Calculated properties

rev-vdW-DF2 gives the band of the antisymmetric Zn-O stretch of O bonded to Mo and three Zn (mixed with the antisymmetric Mo-O stretch of O bonded to Mo and three Zn; the higher in wavenumber of 2 such; one mode per cell) at the reacting site after the step MoO2Cl2 → MoO2Cl* + Cl* on adsorbate-free wurtzite ZnO(101̄0) (A_cell = 1.3 nm²) (remark: such values missed their lab check in r2SCAN+rVV10; the product may have lower forms; less sure, as it couples to atoms that were held) a harmonic vibrational wavenumber ν̃ of 469 cm^-1.
r²SCAN+rVV10 gives the band of the bend of OH bonded to Hf and two La (the 2nd highest in wavenumber of 4 such; one mode per cell) at the reacting site before the step O-HfCl3* + H2O → O-HfCl2(OH)* + HCl (earlier: HfCl4 binds at O-H and loses Cl as HCl) on hydroxylated hexagonal La₂O₃(0001) at a coverage of 10.0 OH per nm² (A_cell = 1.2 nm²) (remark: such values missed their lab check in r2SCAN+rVV10; one of several forms of this termination) a harmonic vibrational wavenumber ν̃ of 789 cm^-1 and a harmonic frequency with H replaced by D of 578 cm^-1.
rev-vdW-DF2 predicts that the band of the bend of SiH bonded to Ge and two Si (2 modes per cell) beside the reacting site before the step SiH3CH3(g) → SiH2CH3* + H* (at two bonded surface atoms (bare Ge and bare Ge)) on otherwise H-covered Si(110) (1.3 nm² cell) has a harmonic freq. (intensity-weighted avg.) of 595 cm^-1.
rev-vdW-DF2 predicts that the band of the antisymmetric La-O stretch of OH bonded to La (one mode per cell) at the reacting site before the step La-O-H* + Hf(NMe2)4 → La-O-Hf(NMe2)3* + HNMe2 (earlier: LaCp3 binds at O-H and loses Cp as CpH, then H2O replaces the grafted group's Cp with OH, releasing CpH (twice)) on α-cristobalite SiO2(101) with 4.9 single silanols per nm² (1.6 nm² cell) (remark: such values missed their lab check in r2SCAN+rVV10; other bonds also changed, which the equation doesn't show; less sure, as it couples to atoms that were held) has a harmonic vibrational wavenumber ν̃ of 470 cm^-1.
DFT-PBEsol gives the band of the O-H stretch of weakly hydrogen-bonded OH bonded to Ga (one mode per cell) at the reacting site after the step O-H* + SiMe3(NMe2) → O-SiMe3* + HNMe2 on GaAs(110) with OH and H coadsorbed one per site on all first-layer Ga and As atoms respectively (A_cell = 1.4 nm²) (remark: the product may have lower forms) a harmonic vibrational wavenumber ν̃ of 3637 cm^-1.
r²SCAN+rVV10 gives a gain peak (mostly the symmetric C-H stretch of CH3 bonded to C) in the infrared difference spectrum (after less before, reacting groups only, field normal to the surface, 20 cm-1 line width) of the step O-H* + Si(nPr)Cl3 → O-Si(nPr)Cl2* + HCl on hydroxyl-terminated α-Al₂O₃(0001) (15.3 μ-OH/nm²) (A_cell = 1.4 nm²) (remark: such values missed their lab check in r2SCAN+rVV10; the product may have lower forms) a harmonic vibrational wavenumber ν̃ of 2985 cm^-1.
r²SCAN+rVV10 gives the band of the symmetric Ga-N stretch of NH bonded to three Ga (7 modes per cell) on GaN(101̄0) with OH and H coadsorbed one per site on all first-layer Ga and N atoms respectively (A_cell = 1.0 nm²) (remark: less sure, as it couples to atoms that were held) a harmonic freq. (intensity-weighted avg.) of 495 cm^-1 and a harmonic frequency with H replaced by D of 442 cm^-1.
HSE06 at r²SCAN's lattice gives Ca on Al's site next to Si on Al's site in wurtzite AlN (P63mc) (charge +1, C1 symmetry, local vibrational mode: the only one, mainly a stretch of N-Si) (remark: may lie within the host's longitudinal optical band) an ω_harm of 925 cm^-1.